DFT results

Compound, Symmetry, Case, Functional, Remark, Result
gas-phase ion-pair formation e⁻ + GaMe2(OSiMe3) → GaMe(OSiMe3)⁺ + CH3⁻ + e⁻, -, -, PBE0-D3(BJ)//ωB97X-D3(BJ), not checked against measurements, minimum energy thermochemically required for the reaction at 0 K 9.45 eV
Y3Cu4Ge4, Immm, "r2SCAN structure, axes a < b < c", r2SCAN + Boltzmann transport with a constant mean free path, not checked against measurements, "transverse orbital magnetoresistance Δρ/ρ at Bλ = 100 T nm (averaged over three axes) 1.6 %; transverse orbital magnetoresistance Δρ/ρ at Bλ = 1000 T nm (averaged over three axes) 39 %; longitudinal orbital MR (three-axis average, field × mean free path = 100 T nm) 0.54 %; longitudinal orbital MR (three-axis average, field × mean free path = 1000 T nm) 10 %"
CH3NH2(ads) → CH2NH2(ads) + H(ads) on NiSi(111) with mixed Ni/Si termination, -, -, rev-vdW-DF2, a much lower path may exist, "carbon-hydrogen distance in the activated complex (bond being broken) 2.60 Å; absolute value of the transition-state imaginary frequency, frozen slab 60 1/cm; net atomic Bader charges summed over the adsorbate in the transition state -0.15 e; ZPE correction to the forward barrier -0.20 eV"
clean (0001) surface of β-Si3N4, -, "surface N atom (bonded to 2 Si, and to Zr of the adsorbate; 0.3 Å below the adsorbate-free surface's top heavy atom; one of 3 alike) beside intact adsorbed ZrCl4, adsorption density 0.67 nm⁻²", PBEsol ΔSCF on r2SCAN+rVV10 geometries, "its lab check passed, but had no case like this; the surface is metastable, as it has a lower form", "N 1s binding energy (referenced to the vacuum level of the adsorbate-free surface, calibrated to one measured line) 402.47 eV; N 1s CLS relative to the substrate component -0.35 eV"
single Ca atom on unsupported 1H-phase WS2 monolayer with one W atom removed, -, -, RPBE on r2SCAN+rVV10 geometries, the same calculation in r2SCAN+rVV10 missed its lab check, "binding energy at the most stable site, relative to the free atom (positive = bound) 4.90 eV; transition-state energy relative to the isolated atom, for passage through the sheet -3.26 eV; most favorable site energy, adatom on the perfect sheet as reference -4.64 eV; saddle-point energy for permeation through the sheet, relative to an adatom on the pristine sheet -3.01 eV"
process Mo(NH2)F3(a) → Mo(HF)(NH)F2(a) on a β-Mo2N(001) slab terminated by Mo/N, -, -, rev-vdW-DF2, "this method missed its lab check; only an estimate, as no saddle converged", reaction barrier measured from the adsorbed reactant 2.19 eV
amorphous InGaZnO4, -, "O atom (bonded to 2 In and 1 Ga; to 3 In and 1 Ga without the defect; 3.30 Å from the defect) at interstitial H (charge -1; as a hydroxyl; nearest metals Zn at 2.4 Å, Ga at 2.7 Å, In at 2.8 Å, In at 2.9 Å and Zn at 3.3 Å)", LAK on r2SCAN geometries, "such values missed their lab check; a learned potential made the glass; metals trap two of the electrons, and in HSE06 such forms are almost never as stable as charge +1; includes a lasting rearrangement of the glass", ¹⁷O quadrupolar coupling constant C_Q 3.87 MHz
H2 adsorbed on Al-terminated θ-CuAl2(001) precovered with 9.6 Cl per nm², -, 1.46 nm² cell, rev-vdW-DF2, the surface itself rearranges; the layer has a lower arrangement that the search missed; may include a further rebuilding of the surface, d_H–H of the adsorbed species 0.75 Å
amorphous MoO3 with 4.1 OH per nm² (a model of molybdenum's native oxide), -, "reaction O-H* + Hf(NMe2)4 → O-Hf(NMe2)3* + HNMe2 (Hf(NMe2)4 = tetrakis(dimethylamido)hafnium) at a full inhibitor layer of (dimethylamino)trimethylsilane (bound by SiMe3(NMe2) + H* → SiC3H9* + C2H7N; 2.7 per nm²), 1.46 nm² cell, gas at 10 Pa", transition-state theory on rev-vdW-DF2//r2SCAN+rVV10, "not checked against measurements; a surface atom is drawn up, over an unknown barrier; may be too low, as electrons probably enter the slab's coarsely sampled conduction band; one patch of a glass that a learned potential made; with estimated vibrations", "Ea,des of the gaseous product at 250 °C (Arrhenius) 0.62 eV; common logarithm of k_des in s⁻¹ for the volatile product at 250 °C 12.8"
reaction Si2H6* + Br* → SiH3SiH2* + HBr* on Si-terminated ZrSi2(021) (axes c < a < b), -, -, harmonic transition-state theory on r2SCAN+rVV10//rev-vdW-DF2, "the same calculation in rev-vdW-DF2 missed its lab check on barriers; probably too high; only an estimate, as no saddle converged", log10 of the reverse reaction rate per site in s⁻¹ at unit coverages and 300 °C 11.4
α-gallium nitride, -, point defect C_i, G0W0 from r2SCAN + r2SCAN relaxation energies, a lower state may be missing; the host's gap may be too narrow; not converged with the cell's size; not checked against measurements, E(2+/1+) - E_VBM 1.66 eV
wurtzite-type AlN with lutetium substituted on 8.33% of the cation sites, -, "film orientation (0001), -1% biaxial strain, single quasi-random Al44Lu4N48 supercell, mono-domain", r2SCAN+rVV10, -, clamped-ion e33 -0.51 C/m²; ionic contribution to the piezoelectric coefficient e33 2.00 C/m²; elastic constant C33 without internal-strain relaxation 460 GPa
OH-terminated amorphous SiO2 (4.1 OH nm⁻²), -, "reaction O-H* + Ru(chd)(CO)3 → O-Ru(CO)3(chd·H)* (Ru(chd)(CO)3 = tricarbonyl(1,3-cyclohexadiene)ruthenium) at a full inhibitor layer of (dimethylamino)trimethylsilane (bound by SiMe3(NMe2) + H* → SiC3H9* + C2H7N; 2.8 per nm²), less one molecule per cell,, in-plane cell area 1.45 nm²", r2SCAN+rVV10, not checked against measurements; one patch of a glass that a learned potential made; the slab has a lower form, "TS energy relative to separated reactants 1.20 eV; ETS − EIS, with the adsorbed state as initial state (IS) 1.89 eV; TS energy on the inhibited surface relative to that on the uninhibited surface, each at its best site 1.29 eV; energy of the adsorbed products relative to the separated reactants -0.09 eV"
Al/P co-doped tetragonal Hf0.5Zr0.5O2 (P42/nmc) with 9.38% Al and 9.38% P on the cation sites, -, "fully relaxed, single Hf13Zr13Al3P3O64 SQS", r²SCAN, "the same calculation in r2SCAN+rVV10 missed its lab check; the tetragonal cell is distorted, and is tetragonal only on average", "tr(ε^S)/3 (static, relative) 25.2; lowest principal low-frequency permittivity at constant strain, electronic plus ionic 20.1; intermediate principal clamped static permittivity ε^S 26.2; ε_max^S (static, largest principal value) 29.4"
Mo(110)/m-HfO2(010)/Mo(110) stack with 5.6 extra O atoms per nm², -, O atom (bonded to 3 Hf at 2.03 to 2.15 Å; 3.9 Å into the monoclinic HfO2(010) from the electrode's outer plane) in a stack, LAK ΔSCF on r2SCAN geometries, atoms' shifts narrowly missed their lab check; one small model of the interface; the oxide's binding energies are probably too high, "O 1s CEBE (zero at EF, scale calibrated to one measured line) 530.63 eV"
4H-silicon carbide, -, "B_Si–F_C complex, 4H stacking, q = 0, on lattice sites C (4 × Si, d = 1.89 Å) and Si (4 × C, d = 1.89–1.90 Å)", r²SCAN, such values missed their lab check; the frozen core may make Si's shifts 10 to 20% too large, initial-state Si 2p core-level binding energy shift relative to the pristine crystal for an atom 2.6 Å from the defect center 0.60 eV; average change in silicon 2p binding energy from its perfect-crystal value for 3 atoms 2.8 Å from the defect center (initial-state approximation) 0.04 eV; initial-state Si 2p core-level binding energy shift relative to the pristine crystal for an atom 3.3 Å from the defect center 0.14 eV; average change in silicon 2p binding energy from its perfect-crystal value for 2 atoms 3.5 Å from the defect center (initial-state approximation) -0.04 eV; average change in silicon 2p binding energy from its perfect-crystal value for 2 atoms 3.7 Å from the defect center (initial-state approximation) -0.03 eV; initial-state Si 2p core-level binding energy shift relative to the pristine crystal for an atom 5.5 Å from the defect center 0.16 eV